Crystal & Case & Functional & Remark & Result \\
\hline
CH2CCCH2CHC* dissociation to CH2CCCHCHC* + H* at the (211) surface of iridium & - & r²SCAN+rVV10//rev-vdW-DF2 & the same calculation in rev-vdW-DF2 missed its lab check & reaction barrier measured from the adsorbed reactant 1.15 eV \\
one Cl atom replacing one O atom in amorphous In-Ga-Zn oxide (In:Ga:Zn atomic ratio 1:3:6) & charge -1, as a chloride ion, with two electrons trapped near it, with Cl bonded to Zn at 2.28 Å, Zn at 2.56 Å, Zn at 2.63 Å, Zn at 2.71 Å & r²SCAN & a learned potential made the glass; in a larger cell the conduction band may take its electrons & highest harmonic vibrational frequency of the defect atoms (host fixed) 241 cm⁻¹; net Bader charge of that chlorine atom -0.66 e \\
bare monoclinic WO3(001) & ordered monolayer of the alcohol C8H18O (R-OH → RO* + H*, R = octyl, H* on a surface anion), 3.69 molecules per nm², 2 per cell & rev-vdW-DF2 & protons moved, so the layer isn't quite the equation's product & tail gauche bond count 0 per cell; average number of bonds formed with the substrate 1 per molecule; avg. bond length, adsorbate O to substrate W 2.29 Å \\
polar orthorhombic (Pca21) ZrO2 with Al on 6.25% of the cation sites, Ce on 3.12% of the cation sites and compensating vacancies on 1.56% of the O sites & stress-free, one quasi-random Zr29Al2CeO63 cell, uniform polarization reversal with oxygen crossing the cation planes, through Pbcm & LDA & the same calculation in r2SCAN+rVV10 missed its lab check; real films switch at far lower fields & intrinsic Ec from the steepest slope of the path (forward) 13.8 MV/cm; theoretical intrinsic coercivity from the steepest slope of the polarization-reversal path, backward 13.4 MV/cm \\
a-In–Ga–Zn–O with cation ratio In:Ga:Zn = 3:1:2 & O atom (bonded to 2 In and 1 Ga at 1.85 to 2.13 Å), no defects, quench #4 & r²SCAN with semicore states & such values missed their lab check; a learned potential made the glass & ¹⁷O quadrupolar coupling constant C_Q 4.19 MHz \\
aqueous cleavage of the Si-O bond of Si(OH)-O at a corner of the cube Si8O12, whose other corners bear H (a cluster model of SiO2) by HF2⁻ & microsolvated by 3 extra waters, 1 mol/L etchant, associative route & r²SCAN-D4/SMD//B3LYP-D4 & this method missed its lab check & Gibbs free energy of the reactant complex relative to the separated reactants at 25 °C 12.3 kJ/mol; Gibbs energy of the addition intermediate at 25 °C measured from the isolated reactants 6.9 kJ/mol; Gibbs free energy of TS2 (Si–O bond cleavage with H transfer) relative to the separated reactants at 25 °C 45.8 kJ/mol; ΔG of the product complex vs. separated reactants (25 °C) 3.1 kJ/mol \\
amorphous InGaZnO4 with 6.9 OH per nm² & surface Ga atom (bonded to 4 O, and to C of the adsorbate; 0.9 Å below the adsorbate-free surface's top heavy atom) beside intact adsorbed InCp, coverage 0.86 per nm² & r²SCAN on r²SCAN+rVV10 geometries & one small patch, and a learned potential made the glass; the surface is metastable, as it has a lower form; partly dissociated, with a bond stretched by over 18% & ground-state q_Bader(Ga) 1.82 e; Q_Bader of Ga (final state, incl. core-hole charge) 2.11 e \\
the reaction Ti(CH3)* → Ti* + CH3* on Si-terminated C54-TiSi2(111) & - & harmonic transition-state theory on rev-vdW-DF2 & this method missed its lab check on barriers & log10 of the forward rate coefficient in s⁻¹ at 200 °C 7.9; log10 of the forward rate coefficient in s⁻¹ at 300 °C 8.5; log10 of the forward rate coefficient in s⁻¹ at 400 °C 8.9; log10 of the reverse reaction rate per site in s⁻¹ at unit coverages and 300 °C 11.5 \\
gaseous SnH3(SiMe3) & name: trihydrido(trimethylsilyl)tin & CCSD(T)//ωB97X-D3(BJ) & not checked against measurements & IP_vert 9.22 eV; adiabatic ionisation energy 8.29 eV \\
a single Co adatom on Mo(110) with Sn in a quarter of its top layer & - & r²SCAN+rVV10 & not checked against measurements; the added element's arrangement is assumed & hopping barrier along the easiest diffusion direction 0.892 eV \\
a free-standing (100) film of 6 cation layers cut from brookite (Pbca) TiO2 & indexed on a 9.2 × 5.4 × 5.1 Å cell, at +2% biaxial strain, bare & r²SCAN+rVV10 & not checked against measurements; these methods wrongly put other TiO2 phases below rutile & energy relative to the bulk rutile (P42/mnm) phase without strain 369.5 meV per cation; energy of the equally strained crystal that it was cut from relative to the bulk rutile (P42/mnm) phase without strain 7 meV per cation \\
perovskite-type BaTiO3 in which tin replaces 4 of the titanium atoms in 8 formula units & one quasi-random cell, stress-free, space group Cc & r²SCAN+rVV10 & not checked against measurements & effective coordination number of Ti 5.2; greatest distance of any Ti atom from its ideal site 0.16 Å; mean tin–ligand distance 2.058 Å; shortest Sn bond length 2.027 Å; effective coordination number of Sn 6; greatest distance of any Sn atom from its ideal site 0.03 Å \\
ionizing collision of an electron with a free SO2F2 molecule producing SO2F + F⁺ + 2e & - & PBE0-D3(BJ)//ωB97X-D3(BJ) & not checked against measurements & minimum energy thermochemically required for the reaction at 0 K 21.80 eV \\
gaseous Ru(C2H4)(CO) & name: carbonyl(ethylene)ruthenium & ωB97M-V//ωB97X-D3(BJ) & a ground state's spin is unsure & cation relaxation energy (E_relaxed − E_neutral geometry) -0.20 eV; ΔE_relax (anion, neutral geometry → anion geometry) -0.46 eV \\
gaseous Si(iPr)Cl3 & name: trichloro(isopropyl)silane & ωB97X-D3(BJ) & - & Hirshfeld charge on Si 0.35 e; net charge on the isopropyl ligand from Hirshfeld population analysis -0.02 e; Hirshfeld net atomic charge on each chlorine -0.11 e \\
Sb substituting for Si at the coincidence interface of B20 CoSi(001) with Ta-terminated WC-type TaN(0001) & substituting for Si 1.3 Å from the interface plane, one solute atom per 1.54 nm², matched at 8:21 surface cells, rotated by 0°, TaN strained by -0.5% and -1.5% & r²SCAN & not checked against measurements; an idealized interface, with no sites tried inside the TaN; the host has moments that may be an artifact; the interface was relaxed in a higher electronic state & ΔE_seg from a substitutional site in bulk CoSi (negative = attractive) -1.11 eV \\